Calculated properties

formula, symmetry, system, theory, remark, result
CuAu-I ordered InGaAs2, P-4m2, "Si on In's site next to a vacancy of In, In and Ga in alternate (001) planes (the real alloy is mostly random), charge -2, Cs symmetry, local vibrational mode: the 3rd highest of 3", r2SCAN meta-GGA, -, harmonic wavenumber 335 cm-1; vibrational wavenumber in the harmonic approximation using a cell with 64 sites and a single k point 334 cm-1; wavenumber ν̃ in the harmonic approximation (Si-30 replacing Si-28 on the defect's Si site) 326 cm-1
aqueous cleavage of the Ge-O bond of GeH(GeH3)2-OH (a cluster model of germanium) by acid hydrolysis with H3O⁺, -, "3 further explicit waters, etchant at 1 mol/L, associative path", LC-ωPBE-D3(BJ)/SMD//B3LYP-D4, "this method missed its lab check; no saddle was found, so a constrained structure stands in for it", "G(TS1) − G(separated reactants) for Ge–O formation at 25 °C 23.3 kJ mol⁻¹; ΔG_TS2 relative to the free reactants (Ge-O breaking, T = 25 °C) 27.1 kJ mol⁻¹"
Ga2O3 in the amorphous phase, -, "Ga atom (bonded to 4 O at 1.80 to 1.85 Å) (the lower in coupling of 2 such), defect-free, quenched sample 6", r2SCAN meta-GGA, such values missed their lab check; a learned potential made the glass, ⁷¹Ga quadrupolar coupling constant C_Q -12.2 MHz; η_Q 0.59
antipolar orthorhombic Pbca HfO2 with an yttrium cation fraction of 6.25% and a compensating oxygen-vacancy concentration of 1.56% of O sites, -, "clamped to the polar phase's (111) plane at +2% biaxial strain, in its own lowest orientation, one quasi-random Hf30Y2O63 cell", r²SCAN+rVV10, not checked against measurements, "pseudocubic lattice parameter, shortest axis 5.087 Å; middle pseudocubic lattice parameter 5.107 Å; maximum pseudocubic lattice parameter 5.265 Å"
"hydroxylated (-111) surface of monoclinic HfO2 (2.3 terminal OH/nm², 2.3 bridging OH/nm², 2.3 H2O/nm²)", -, "surface O atom (bonded to H and Hf, and to Zn of the adsorbate; level with the adsorbate-free surface's top heavy atom) beside the adsorbed product of the step O-H* + ZnEt2 → O-ZnEt* + C2H6, coverage 0.76 per nm²", r²SCAN ΔSCF on r²SCAN+rVV10 geometries, "its lab check passed, but had no case like this; the product may have lower forms", BE(O 1s) relative to E_vac of the surface prior to adsorption (single-line experimental calibration) 536.00 eV; oxygen 1s core-electron binding energy shift (ΔCEBE) from the same level in the substrate 1.26 eV; O 1s initial-state shift vs. the substrate line 0.15 eV; O 1s final-state shift vs. the substrate line 1.11 eV
unpassivated (0001) face of hexagonal La2O3, -, "ordered monolayer of the thiol C8H18S (R-SH → RS* + H*, R = octyl, H* on a surface anion), 2.99 molecules per nm², 2 per cell", BEEF-vdW on rev-vdW-DF2 geometries, not checked against measurements; includes a rearrangement of the surface, monolayer formation energy per molecule from the uncoated substrate and the vapor (negative values favorable) -1.33 eV
hafnon (hafnium silicate), -, "complex formed by the H interstitial and B on the Si site, charge +1, spin 1/2, about C1 symmetry, nucleus: B with 4 O at 1.41 to 1.58 Å, part of the defect, 1.55 Å from the atom with the most spin", HSE06 hybrid DFT, in a test radical the isotropic part was over 25% off the all-electron value, ¹¹B isotropic HFCC -19.2 MHz; dipolar hyperfine coupling T of ¹¹B (A∥ = a_iso + 2T) 3.39 MHz
amorphous SiO2 with 4.1 OH per nm², -, "O atom (in C2H7O3Si; bonded to H and Si; donating an H bond to O) of the adsorbed product of the step O-Si(OMe)3* + H2O → O-Si(OH)(OMe)2* + MeOH (earlier: Si(OMe)4 binds at O-H and loses OMe as MeOH), coverage 0.69 per nm²", r²SCAN ΔSCF on r²SCAN+rVV10 geometries, "its lab check passed, but had no case like this; one small patch, and a learned potential made the glass; the surface is metastable, as it has a lower form; the product may have lower forms", BE(O 1s) relative to E_vac of the surface prior to adsorption (single-line experimental calibration) 538.00 eV; oxygen 1s core-electron binding energy shift (ΔCEBE) from the same level in the substrate -0.20 eV; O 1s initial-state shift vs. the substrate line -0.73 eV; O 1s final-state shift vs. the substrate line 0.53 eV
α-quartz germanium dioxide, No. 152, "complex formed by F on the O site and Al on the Ge site, charge +1, spin 1/2, about C1 symmetry, nucleus: O with 1 Al at 1.69 Å and 1 Ge at 1.73 Å, 2.76 Å from the atom with the most spin", r²SCAN on HSE06 geometries, "HSE06, which gave the structure, may spread the hole too far", ¹⁷O NQCC -4.80 MHz; ∫(ρ↑ − ρ↓) dV over the atom's Voronoi cell 0.132 electrons
gas-phase protolysis Ti(N(CH3)2)4 + (CH3)3CNH2 → Ti((CH3)3CNH)(N(CH3)2)3 + HN(CH3)2, -, -, PW6B95-D3(BJ)//ωB97X-D3(BJ), the same calculation in ωB97M-V missed its lab check on transition metals' reaction enthalpies, reaction enthalpy ΔH_r (298 K) 1.4 kJ mol⁻¹
alpha-alumina, -, "Mo on the Al site, charge 0, spin 3/2, about C3 symmetry, nucleus: O with 3 Al at 1.84 to 2.02 Å and 1 Mo at 2.08 Å, 2.08 Å from the atom with the most spin, mean of 3 alike", r²SCAN on HSE06 geometries, -, ¹⁷O NQCC 2.30 MHz; ∫(ρ↑ − ρ↓) dV over the atom's Voronoi cell 0.072 electrons
diamond cubic silicon, No. 227, "complex formed by Pt on a lattice site and B on a lattice site, net spin 1 μB at charge 0 and 0 μB at charge -1", HSE06 hybrid DFT, -, ΔQ in the one-dimensional configuration coordinate diagram (0/-1) 1.19 amu^½ Å; ΔR_max between charge states 0 and -1 0.07 Å
the aqueous cleavage of the Si-O bond of Si(CH3)F2-OSiH3 (a cluster model of a low-k organosilicate) by acid hydrolysis with H3O⁺, -, "3 further explicit waters, etchant at 1 mol/L, associative path", ωB97M-V/SMD//B3LYP-D4, "this method missed its lab check; in ωB97M-V/SMD it lies below a neighboring minimum, so is no barrier from that side; probably too high, as the hydronium must stay beside the bond", G(TS1) − G(separated reactants) for Si–O formation at 25 °C 81.4 kJ mol⁻¹; ΔG‡ for Si-O cleavage with H transfer via TS3 measured from the separated reactants at 25 °C 84.5 kJ mol⁻¹
RhSi (rhodium silicide), No. 62, "one excess In atom, having taken the site of one Si, which it pushed off", r2SCAN meta-GGA, -, "net Bader charge of indium 0.72 e; In site moment, m(In) 0 μ_B; relaxation volume 23.5 Å³; shortest In-Rh interatomic distance 2.58 Å; shortest In-Si interatomic distance 2.74 Å"
amorphous In-Ga-O with In:Ga = 1:1, -, "In atom (bonded to 5 O and 1 H; to 5 O without the defect; 1.91 Å from the defect) at interstitial H (charge -1; as H on metal; nearest metals Ga at 1.7 Å, In at 1.9 Å, Ga at 2.9 Å, Ga at 3.0 Å and In at 3.5 Å)", LAK on r²SCAN geometries, "such values missed their lab check, which had only other elements; a learned potential made the glass; usually not the lowest form at this charge", ¹¹⁵In NQCC (C_Q) -63 MHz
Mg/Ge co-doped rocksalt AlN with 8.33% Mg and 8.33% Ge on the cation sites, -, "stress-free, one quasi-random Al40Mg4Ge4N48 cell", r²SCAN+rVV10, -, "CN_eff(N) 5.9; d_mean(N), bond length 2.029 Å"